With r2SCAN+rVV10, we obtain for a (116)-oriented surface of tetragonal EuNi2Sb2 (europium nickel antimonide) [I4/mmm] an E_vac − EF of 3.98 eV.

Calculations on the (131) surface of Al5Si [Cmmm] with r2SCAN yield an E_vac − EF of 4.16 eV.

With r2SCAN, we obtain for the (221) surface of Zr2NbSi2 [P4/mbm] an E_vac − EF of 3.97 eV.

With rev-vdW-DF2, we obtain for a monoclinic ScTeSe4(11-1) slab [C2/m] an E_vac − EF of 5.53 eV.

With r2SCAN, we obtain for a (100)-oriented surface of cubic ZrOs intermetallic [Pm-3m] an E_vac − EF of 3.39 eV.

Calculations on a (210)-oriented surface of tetragonal MgHf2Pt2 intermetallic [P4/mbm] with r2SCAN yield an E_vac − EF of 3.92 eV.

Calculations on the (150) surface of KPtSb2 [Cmcm] with r2SCAN+rVV10 yield an E_vac − EF of 3.97 eV.

With r2SCAN+rVV10, we obtain for a (112)-oriented surface of monoclinic La3Ni4Ga7 intermetallic [C2/m] (spin-restricted) an E_vac − EF of 3.64 eV.

Calculations on the (10-12) surface of Nb3GaC2 [P63/mmc] with r2SCAN yield an E_vac − EF of 3.54 eV.

With PBEsol, we obtain for the (301) surface of Ta8W [I4/mmm] an E_vac − EF of 4.84 eV.

With r2SCAN+rVV10, we obtain for a (010)-oriented surface of orthorhombic CaAu intermetallic [Cmcm] an E_vac − EF of 2.76 eV.

With r2SCAN, we obtain for a (10-12)-oriented surface of hexagonal LaPdGe (lanthanum palladium germanide) [P6_3/mmc] an E_vac − EF of 2.81 eV.